First-principles data

When BrCdNO3 (Cc, #9) is calculated with r2SCAN+rVV10, the volume is 17.7 Å³ per atom.